First-principles data

| Crystal | System | Functional | Remark | Result |
|---|---|---|---|---|
| amorphous SiO₂ with 4.1 OH/nm² | reaction O-[C4H12NSi]* + Ru(acac)3 → O-Ru(acac)2* + [C4H12NSi]acac (Ru(acac)3 = tris(acetylacetonato)ruthenium) at a full inhibitor layer of bis(dimethylamino)dimethylsilane (bound by SiMe2(NMe2)2 + H* → SiC4H12N* + C2H7N; 2.1 per nm²), slab cell with a surface area of 1.45 nm² | rev-vdW-DF2//r²SCAN+rVV10 | not checked against measurements; a higher saddle may lie on the way; crowded by its periodic images; one patch of a glass that a learned potential made; the slab has a lower form | transition-state energy relative to the adsorbed state 3.90 eV |
| dimer-reconstructed Si(100)-(2×1) surface with each dimer atom capped by one Cl | etch step (*Si)2(*SiCl)Si• + CH3Cl(g) → (*Si)2(*SiCl)SiCl + CH3(g) (the dangling bond taking Cl from CH3Cl), A = 1.18 nm² per surface cell | HSE06-D3(BJ)//r²SCAN+rVV10 | this method missed its lab check on barriers; semilocal DFT tends to lower or remove radicals' barriers | intrinsic barrier from the adsorbed state 0.39 eV; ΔETS (relative to the separated reactants) 0.08 eV; energy barrier of the back reaction from the adsorbed products 0.63 eV; overall barrier including desorption (largest rise from any state to a later one) 0.39 eV |